First-principles data

When Pd4Pt4SiGe3 [I4mm] is calculated with PBEsol, the density ρ is 13.06 g/cm³, the average distance from each atom to its closest neighbor is 2.393 Å, the cell parameter a is 5.395 Å, the c-axis lattice parameter is 12.68 Å, the average distance from Ge to its 9 nearest neighbors is 2.630 Å and the average distance from Si to its 9 nearest neighbors is 2.590 Å.
When MgNiPd<sub>3</sub>Ag<sub>4</sub> [Imm2, No. 44] is calculated with r2SCAN, the density ρ is 9.859 g/cm³, the average distance from each atom to its closest neighbor is 2.724 Å, the cell parameter a is 4.006 Å, the unit-cell edge length b is 8.345 Å, the c-axis lattice parameter is 8.400 Å and the average distance from Pd to its 12 nearest neighbors is 2.795 Å.
When BaCa<sub>2</sub>RuFe<sub>2</sub>O<sub>9</sub> [P3m1, No. 156] is calculated with r2SCAN, the density ρ is 5.431 g/cm³, the average distance from each atom to its closest neighbor is 2.073 Å, the cell parameter a is 5.491 Å, the c-axis lattice parameter is 6.725 Å, the average distance from Ba to its 12 nearest neighbors is 2.779 Å and the average distance from Ca to its 12 nearest neighbors is 2.730 Å.
We ran HSE06 on Sr<sub>4</sub>MgZnSbAs<sub>3</sub> [Cm, No. 8] and found that its density ρ is 4.446 g/cm³, its average distance from each atom to its closest neighbor is 2.844 Å, its cell parameter a is 16.82 Å, its unit-cell edge length b is 4.454 Å, its c-axis lattice parameter is 7.845 Å and its lattice parameter β (conventional cell) is 90.38 deg.
We ran PBEsol on CrMn<sub>3</sub>Ni<sub>2</sub> [Amm2, No. 38] and found that its density ρ is 8.875 g/cm³, its average distance from each atom to its closest neighbor is 2.416 Å, its cell parameter a is 4.002 Å, its unit-cell edge length b is 2.421 Å, its c-axis lattice parameter is 12.91 Å and its average distance from Ni to its 12 nearest neighbors is 2.453 Å.
We ran r2SCAN on Cu<sub>3</sub>NiSe<sub>4</sub> [P-43m, No. 215] and found that its density ρ is 5.723 g/cm³, its average distance from each atom to its closest neighbor is 2.363 Å, its cell parameter a is 5.474 Å and its average distance from Se to its 4 nearest neighbors is 2.365 Å.
We ran PBEsol on Fe<sub>3</sub>CoPt<sub>4</sub>Ni<sub>6</sub> [Pm, No. 6] and found that its density ρ is 13.14 g/cm³, its average distance from each atom to its closest neighbor is 2.497 Å, its cell parameter a is 4.525 Å, its unit-cell edge length b is 2.622 Å, its c-axis lattice parameter is 14.55 Å and its lattice parameter β (conventional cell) is 96.05 deg.
When Y<sub>2</sub>Ta<sub>3</sub>NbGe<sub>4</sub> [C222, No. 21] is calculated with r2SCAN, the density ρ is 9.442 g/cm³, the average distance from each atom to its closest neighbor is 2.676 Å, the cell parameter a is 5.696 Å, the unit-cell edge length b is 11.97 Å, the c-axis lattice parameter is 5.695 Å and the average distance from Ta to its 8 nearest neighbors is 2.761 Å.
We ran HSE06+D3 on Te<sub>4</sub>Bi<sub>3</sub>AsCl<sub>4</sub> [Cm, No. 8] and found that its density ρ is 5.790 g/cm³, its average distance from each atom to its closest neighbor is 2.836 Å, its cell parameter a is 26.81 Å, its unit-cell edge length b is 4.144 Å, its c-axis lattice parameter is 7.247 Å and its lattice parameter β (conventional cell) is 105.3 deg.
We ran r2SCAN on MnPt<sub>4</sub>Co<sub>4</sub> [I4/mmm, No. 139] and found that its density ρ is 14.75 g/cm³, its average distance from each atom to its closest neighbor is 2.515 Å, its cell parameter a is 8.047 Å, its c-axis lattice parameter is 3.724 Å and its average distance from Co to its 12 nearest neighbors is 2.627 Å.
When Ba<sub>2</sub>AuS<sub>2</sub>Cl [C2/m, No. 12] is calculated with PBEsol (remark: doubtful: the cells may differ in a second way, such as a distortion that only some of them made, so their differences needn't come from the stated change), the density ρ is 4.856 g/cm³ and the average distance from Cl to its 12 nearest neighbors is 3.484 Å.
We ran r2SCAN on La7Ac [Fm-3m] and found that its density ρ is 6.576 g/cm³, its average distance from each atom to its closest neighbor is 3.769 Å, its cell parameter a is 10.66 Å, its average distance from Ac to its 12 nearest neighbors is 3.769 Å and its average distance from La to its 12 nearest neighbors is 3.769 Å.